Computed values

When the reaction SiH3F* → SiH3* + F* on Mo(111) is calculated with harmonic transition-state theory on r2SCAN+rVV10//rev-vdW-DF2 (remark: the same calculation in rev-vdW-DF2 missed its lab check on barriers; it probably has a faster way to split; DFT didn't follow the whole path), the log10 k$_{fwd}$ (s⁻¹) at 200 °C is 11.9, the log10 k$_{fwd}$ (s⁻¹) at 300 °C is 12.1, the log10 k$_{fwd}$ (s⁻¹) at 400 °C is 12.3, the log10 k$_b$ (s⁻¹ per site, unit coverages) at 300 °C is -2.0 and the common logarithm of the reaction probability per molecule striking the surface from the gas at 300 °C is 0.0.
When an isolated pair of neutral K and Ta atoms (lowest electronic state found, the interaction energy over the bare nuclei's repulsion) is calculated with scalar-relativistic r2SCAN (remark: not checked against measurements; lacks spin-orbit coupling, which matters here), the screening function at an interatomic distance of 1 Å is 0.00718, the screening function at an interatomic distance of 1.1 Å is 0.00517, the screening function at an interatomic distance of 1.2 Å is 0.00374, the screening function at an interatomic distance of 1.3 Å is 0.00271, the screening function at an interatomic distance of 1.4 Å is 0.00196 and the screening function at an interatomic distance of 1.5 Å is 0.00141.
When MoO2Cl2 adsorbed on a full inhibitor layer of ethanol (bound by EtOH + OH* → C2H5O* + H2O; 3.4 per nm²) on a-WO$_3$ surface (4.1 OH nm⁻²) representing the native oxide of tungsten (1.46 nm² surface unit cell) is calculated with transition-state theory on HSE06-D3(BJ)//r2SCAN+rVV10 (remark: not checked against measurements; one patch of a glass that a learned potential made; with estimated vibrations), the k$_B$ T² d ln k$_{des}$/dT for molecular desorption at 400 °C is 0.86 eV, the log10 of the first-order rate constant for molecular desorption in s⁻¹ at 250 °C is 8.8, the log10 of the first-order rate constant for molecular desorption in s⁻¹ at 400 °C is 10.7 and the log10 of the first-order rate constant for molecular desorption in s⁻¹ at 550 °C is 11.9.
We ran r2SCAN with semicore states on an O atom (bonded to 2 Ga and 1 Zn at 1.80 to 2.10 Å) in amorphous 1:3:2 indium-gallium-zinc oxide (defect-free quenched configuration #4) (remark: such values missed their lab check; a learned potential made the glass) and found that its nuclear quadrupole coupling constant C_Q of ¹⁷O is 5.59 MHz.